{"formula": "FeNi2(001) surface", "sg": "Cmcm", "case": "3.5 Å film", "xc": "r²SCAN", "net magnetic moment [μB per atom]": 1.58}
{"formula": "YGaN2", "sg": "P3m1", "xc": "r²SCAN", "formation energy [eV per atom]": -1.03}
{"formula": "Ni3AgCu2Sn2", "sg": "P-4m2", "case": "Pt dopant on an Ag site, 1 in 4", "xc": "PBEsol", "density of states within about 0.4 eV of the Fermi level [states/eV per atom]": 0.504}
{"formula": "CaMg2Rh", "sg": "Pnma", "xc": "PET-MAD-S 1.6 (machine-learned potential)", "lowest optical phonon at the zone centre (negative if imaginary) [cm⁻¹]": 75.04}
{"formula": "ordered In0.375Al0.625P0.125As0.875", "sg": "Cm", "case": "neutral antisite Al on the As sublattice (site 7 of 7), 48-atom cell", "xc": "HSE06", "remark": "doubtful: the moment doesn't fit the electron count, so bands are partly filled on this k-mesh", "computed widest gap near the Fermi level [eV]": 0.604, "computed gap between filled and empty levels [eV]": 0.000, "net spin moment of the cell [μB]": 1, "largest spin moment on one atom [μB]": 0.080}
{"formula": "Ti3Co4Zn", "sg": "R-3m", "case": "Mn dopant on a Ti site (14-fold site), 1 in 12", "xc": "r²SCAN", "remark": "doubtful", "lattice constant a [Å]": 4.141, "lattice constant c [Å]": 20.33, "mean distance from the doped site to its 14 nearest neighbours [Å]": 2.695, "change in volume per atom [%]": -0.844}
{"formula": "Rh2In9(001) surface", "sg": "P2_1/c", "case": "4.8 Å film", "xc": "r²SCAN", "work function [eV]": 4.10}
{"formula": "MgCd2S2Te", "sg": "P3m1", "xc": "PBEsol+D3", "remark": "doubtful: the gap is so narrow that the bands may be inverted", "mean electron effective mass [electron masses]": 0.10}
{"formula": "CaGe2P2", "sg": "C2/m", "xc": "r²SCAN+rVV10", "reflectance at 589 nm [%]": 45.02, "refractive index at 589 nm": 4.583, "extinction coefficient at 589 nm": 1.474, "refractive index at 193 nm": 0.623, "extinction coefficient at 193 nm": 2.391}
{"formula": "ordered V2NbMo0.5W0.5Te8", "sg": "Amm2", "xc": "r²SCAN+rVV10", "remark": "doubtful: the cells may be in different spin or electronic states, so their differences needn't come from the stated change", "net magnetic moment [μB per atom]": 0.16}
{"formula": "SrAgCu(100) surface", "sg": "I-4m2", "case": "8.5 Å film", "xc": "HISS", "density of states within about 0.2 eV of the Fermi level [states/eV per atom]": 0.461}
{"formula": "Ir4CoAl5", "sg": "P4/mmm", "xc": "PBEsol", "bulk modulus [GPa]": 235}